DFT results

We ran DFT (r2SCAN) on Ca2SbH (space group Cmcm, orthorhombic) and found that its volumetric mass density is 3.50 g/cc, its decomposition energy ΔEd (compound minus competing phases) is 22 meV/atom and its atomisation energy per atom is 3.31 eV atom⁻¹.
When Al(OH)3 (P21/c) is measured, the density is 2.4 g/cm³ (gibbsite, average for mineral) and the cohesive energy is 716.42 kcal/mol (enthalpy of atomisation at 298.15 K). When gibbsite Al(OH)3 is calculated with r2SCAN+rVV10, the volumetric mass density is 2.51 g/cc, the decomposition energy ΔEd (compound minus competing phases) is 12 meV/atom and the atomisation energy per atom is 4.67 eV atom⁻¹.